Task: estimate the r²SCAN+rVV10 result for Ca(111)/TiO2-terminated SrTiO3(001).
Answer: spacing 1.60 Å

Q: What does dielectric-dependent PBE0 give for the a-P0.8Y0.2O2.3/GaN interface (remark: a learned potential made the glass)?
A: The computed insulator gap is 9.274 eV.

Q: What does HSE06 give for substitutional Sb at the SiO2/Si(001) interface, Si site, abrupt interface model (1.69×10¹⁴ per cm²) (remark: a nearly equal site gives another shift; an idealized interface; this method failed its lab check)?
A: The segregation energy (from the interior of Si) is 0.17 eV.

Task: estimate the r²SCAN result for InAlP2(110) with a Pt2Ga3 overlayer.
Answer: interface energy 0.87 J/m²

Task: estimate the r²SCAN+rVV10 result for Pd(001)/TiN(001).
Answer: work of separation 2.82 J/m², work of adhesion (at most twice the metal's surface energy) 2.82 J/m², contact angle 70 degrees and spacing 2.09 Å

Task: estimate the r²SCAN+rVV10 result for a Ti2GaN(0001)/LuNbO4(110) stack.
Answer: shortest distance across 1.96 Å and interface dipole 2.93 eV

Task: estimate the r²SCAN+rVV10 result for a TiGe2(111)/LaCuOSe(102) stack.
Answer: shortest distance across 1.85 Å and interface dipole 0.73 eV

Task: estimate the r²SCAN+rVV10 result for a V3Sb(110)/Ti3AlN(110) stack.
Answer: work of separation 5.51 J/m², shortest distance across 2.44 Å and contact potential 0.40 eV

Q: What does r²SCAN+rVV10 give for a BaNiO3(11-20)/CsHgF3(110) stack?
A: The work of separation is 1.32 J/m², the shortest distance across is 2.16 Å and the interface dipole is -0.22 eV.

Task: estimate the HSE06+SOC result for the CdSe/Hg0.0625Cd0.9375S0.4375Te0.5625 heterojunction on a (001) ZnTe substrate.
Answer: electron barrier from the first layer into the second 0.210 eV, hole barrier from the first layer into the second -0.499 eV, computed first layer's gap 1.381 eV and computed second layer's gap 1.092 eV

Task: estimate the r²SCAN+rVV10 result for Fm-3m NbC(100) on I4/mmm CsAuCl3(001).
Answer: shortest distance across 2.75 Å and interface dipole -0.38 eV

Task: estimate the r²SCAN+rVV10 result for a KLaTe2(0001)/La3TaO7(110) stack.
Answer: work of separation 1.23 J/m², shortest distance across 2.52 Å and interface dipole -0.96 eV

Q: What does r²SCAN+rVV10 give for monolayer SnSe2 on Co(10-10) (remark: the sheet didn't stay whole)?
A: The unrelaxed work of separation is 4.419 J/m², the spacing is 1.516 Å, the work function of the contact is 4.783 eV and the change of vacuum level on adding the sheet is 0.701 eV.

Q: What does r²SCAN+rVV10 give for a TaS2(0001)/CeO2(111) stack?
A: The shortest distance across is 3.03 Å and the interface dipole is 0.13 eV.

Task: estimate the r²SCAN+rVV10 result for BL NiSe2.
Answer: normal stiffness 113.3 GPa/nm, shear stiffness 26.9 GPa/nm and gap between the layers' outermost nuclei 2.550 Å

Q: What does r²SCAN give for crystalline MoTiC2 on amorphous HfSiO4 with 2 O/nm² between them (remark: a learned potential made the glass)?
A: The work function of the parted electrode is 5.193 eV and the unrelaxed work of separation is 1.508 J/m².

Q: What does r²SCAN+rVV10 give for a PaN(111)/InSe(0001) [P-6m2] stack (remark: this method failed a lab check: work of separation)?
A: The work of separation is 2.05 J/m².

Task: estimate the r²SCAN result for crystalline Ta3WC4 on amorphous Al2O3 with 4.5 O/nm² between them (remark: a learned potential made the glass).
Answer: work function of the parted electrode 6.571 eV

Task: estimate the r²SCAN result for the interface of Mo(110) on 4H-SiC(0001) (remark: the cell has a built-in field; an idealized interface; this method failed its lab check on Si and Ge).
Answer: electron barrier 1.65 eV and hole barrier 0.95 eV

Task: estimate the r²SCAN+rVV10 result for a hexagonal NbN(10-10)/CaBr2(010) stack (remark: this method failed a lab check: work of separation).
Answer: work of separation 0.15 J/m²

Q: What does r²SCAN+rVV10 give for Pb(001)/ZrSiO4(101) (remark: this method failed a lab check: a work of adhesion's change between two substrates)?
A: The work of separation is 0.67 J/m², the work of adhesion (at most twice the metal's surface energy) is 0.67 J/m² and the contact angle is 64 degrees.

Task: estimate the r²SCAN+rVV10 result for a NbIr(101)/zinc-blende BN(110) stack.
Answer: shortest distance across 2.09 Å and interface dipole -0.70 eV

Task: estimate the r²SCAN result for nitrogen occupying Ge or Si lattice sites at the interface of Si0.5Ge0.5 on (110)-oriented silicon (1.19×10¹⁴ per cm²) (remark: another sort of site lies lower; the alloy is an ordered stand-in).
Answer: energy relative to the main interface site (in place of Si, in the interior of Si) 0.10 eV, energy relative to the main interface site (as an interstitial, in the interior of Si) -0.06 eV, energy relative to the main interface site (in place of Si, in the fifth atomic layer of Si) 0.31 eV, energy relative to the main interface site (in place of Si, in the third atomic layer of Si) 0.29 eV, energy relative to the main interface site (in place of Si, in the second atomic layer of Si) 0.03 eV and energy relative to the main interface site (in place of Si, in the first atomic layer of Si) 0.00 eV

Q: What does r²SCAN+rVV10 give for a TiAlN2(001) [rock salt (100)]/InF3(01-12) stack (remark: this method failed a lab check: work of separation)?
A: The work of separation is 2.35 J/m².

Task: estimate the r²SCAN+rVV10 with HSE06 band edges result for P63mc CdSe(11-20) on 4H SiC(11-20).
Answer: valence offset (film less substrate) -0.22 eV and conduction offset (film less substrate) -1.90 eV

Task: estimate the r²SCAN with hybrid band edges result for the a-Zr0.9Ga0.1O1.95/GaN interface (remark: a learned potential made the glass; this method failed a lab check: barrier for electrons).
Answer: electron barrier 1.429 eV

Task: estimate the r²SCAN+rVV10 with HSE06 band edges result for a BeO(11-20)/TiO2(100) [P42/mnm] junction.
Answer: valence offset (film less substrate) -0.50 eV and conduction offset (film less substrate) 5.72 eV

Q: What does r²SCAN+rVV10 with HSE06 band edges give for C2/c SrAl4O7(001) on Fm-3m Mg2Si(110)?
A: The valence offset (film less substrate) is -4.07 eV and the conduction offset (film less substrate) is 0.99 eV.

Q: What does r²SCAN+rVV10 give for a SiO2(100) [P41212]/Rh(111) stack (remark: an idealized interface; this method failed its lab check)?
A: The inverse interface capacitance with relaxed ions is -1.6 m²/F and the added equivalent oxide thickness with relaxed ions is -0.6 Å.

Task: estimate the r²SCAN+rVV10 result for I4/mmm Ba2HfS4(001) on P41212 TeO2(100).
Answer: work of separation 0.67 J/m², shortest distance across 2.51 Å and interface dipole -0.69 eV

Task: estimate the HSE06+SOC result for the ZnSe/Ga0.75In0.25As heterojunction on a (110) GaAs substrate.
Answer: hole barrier from the first layer into the second -1.100 eV, computed first layer's gap 2.318 eV and computed second layer's gap 0.976 eV

Q: What does r²SCAN+rVV10 give for Bi(0001)/W-terminated WC(0001)?
A: The work of separation is 1.46 J/m², the contact angle is 0 degrees and the spacing is 2.64 Å.